DFT results

When intermetallic Ta₅Al₃ in Cmmm is calculated with DFT-r2SCAN, the mean interband ε2 from 800 to 2500 nm is 40.
When copper tantalum oxide (CuTaO₃) in Pnma is calculated with DFT-r2SCAN, the quadrupole coupling size (Ta) is 561 MHz and the highest NQR line (Ta) is 114 MHz.
We ran r²SCAN+U+rVV10 on Cu₂MoO₄(SeO₃) in P2₁/c and found that its net moment is 0.00 μB/atom.
When potassium iron oxide (K₁₇Fe₅O₁₆) in Cm is calculated with r²SCAN+U, the energy of formation is -1.63 eV/atom.